DFT results

* Ge1 Li4 Mn1 O6 (space group No. 5): r2SCAN+U mean electron mass 6.90 m_e
* As6 Ti1 Y5 (space group No. 12): r2SCAN meta-GGA absorption of a small sphere in water (400 to 700 nm) 13 μm²/μm³, absorption of a small sphere in water (700 to 1350 nm) 5.2 μm²/μm³
* Ga2 In1 La1 (space group No. 123): r2SCAN meta-GGA volume 23.7 Å³/atom
* Gd (space group No. 67): r2SCAN meta-GGA absorption of a small sphere in water (400 to 700 nm) 24 μm²/μm³, absorption of a small sphere in water (700 to 1350 nm) 6.2 μm²/μm³
* Mo2 Nb4 Ta3 (space group No. 12): r2SCAN meta-GGA absorption of a small sphere in water (400 to 700 nm) 12 μm²/μm³, absorption of a small sphere in water (700 to 1350 nm) 4.7 μm²/μm³
* Sc6Ge2Te3S (space group C2/m): r2SCAN meta-GGA electrons per atom (filled shells, Sc 3d) 1.8, band centre from the Fermi level (filled shells, Sc 3d) -2.68 eV, electrons per atom (filled shells, Ge 4s) 1.4, band centre from the Fermi level (filled shells, Ge 4s) -8.64 eV, electrons per atom (filled shells, Ge 4p) 3.4, band centre from the Fermi level (filled shells, Ge 4p) -2.15 eV
* Ag5 F8 Lu1 (space group No. 82): r2SCAN meta-GGA mean electron mass 0.49 m_e
* C6H14Mo2N2O8S4Zn (space group No. 4): r2SCAN+rVV10 mean Bader charge (N) -1.15 e, mean Bader charge (H) 0.35 e, mean Bader charge (Zn) 1.17 e, mean Bader charge (Mo) 1.99 e, mean Bader charge (C) 0.65 e, mean Bader charge (O) -1.16 e
* Ag1 Cu8 (space group No. 139): r2SCAN meta-GGA nearest neighbours (Cu–Cu) 2.51 Å, nearest neighbours (Ag–Ag) 2.62 Å
* Ac3 Cd1 K4 O8 (space group No. 12): r2SCAN meta-GGA net spin moment (with spin-orbit coupling) 0.73 μB per formula unit
* LaTaN2 (space group R-3m): r2SCAN meta-GGA electrons per atom (filled shells, La 5d) 1.8, band centre from the Fermi level (filled shells, La 5d) -3.06 eV, electrons per atom (filled shells, La 4f) 0.3, band centre from the Fermi level (filled shells, La 4f) -2.45 eV, electrons per atom (filled shells, Ta 5d) 2.9, band centre from the Fermi level (filled shells, Ta 5d) -4.59 eV
* C4H12O10Sr (space group P-1): r2SCAN+rVV10 field gradient Vzz (Sr) 2.34 ×10²¹ V/m², field gradient's asymmetry (Sr) 1, quadrupole coupling size (Sr) 17.2 MHz, highest NQR line (Sr) 2.63 MHz
* Cl5 Fr2 Nb1 S1 (space group No. 107): r2SCAN+rVV10 electrons per atom (filled shells, Nb 4d) 3.6, electrons per atom (filled shells, S 3p) 4.5, band centre from the valence band top (filled shells, S 3p) -0.85 eV, electrons per atom (filled shells, Cl 3p) 5.5, band centre from the valence band top (filled shells, Cl 3p) -1.75 eV
* rutile MnF2 (space group P42/mnm): r2SCAN+U distance to the next valence band of its spin 0.03 eV
* Ga1 Mn1 Pt1 (space group No. 189): r2SCAN meta-GGA electrons per atom (filled shells, Ga 4p) 2.5, band centre from the Fermi level (filled shells, Ga 4p) -3.92 eV
* Au1 Ba2 Bi1 Pd6 (space group No. 148): r2SCAN meta-GGA interband ε2 (3 eV) 8.7, interband ε2 (5 eV) 5.3